compound & symmetry & case & theory & remark & result \\
\hline
Cd2MgS3 & - & (10-10) slab, approx. thickness: 10 Å, orientation: {211} (parent cubic basis), substitution: Zn for outermost Cd & HSE06 hybrid DFT & - & calculated minimum vertical band gap 2.040 eV \\
Ge2MoVZr & Pmc21 & - & HSE06 hybrid DFT & - & bulk modulus B 175 GPa \\
RuRhAlSi & F-43m & - & HSE06 hybrid DFT & - & mean density of states in a window of roughly ±0.4 eV centred on EF 0.218 states/eV per atom \\
SSc3Se2 (100) surface & Immm & film thickness 5.6 Å & HSE06 hybrid DFT & doubtful: it includes the strain energy of another functional's geometry & specific surface energy 0.88 J m-2 \\
Au5In & P4/mmm & Ag replacing Au (next to 9 Au and 1 In), 1 out of 20 & r2SCAN meta-GGA & - & mean density of states in a window of roughly ±0.4 eV centred on EF 0.316 states/eV per atom \\
Na2AgCl3 & I4/mmm & - & HSE06 hybrid DFT & - & volume per atom 22.3 Å³/atom \\
As3Ir4S4Sb & R3 & - & PBE0 & - & calculated bandgap energy 2.97 eV \\
Cs2F7Pa (001) surface & C2/c & film thickness 10.4 Å & HISS & doubtful: it includes the strain energy of another functional's geometry & specific surface energy 0.14 J m-2 \\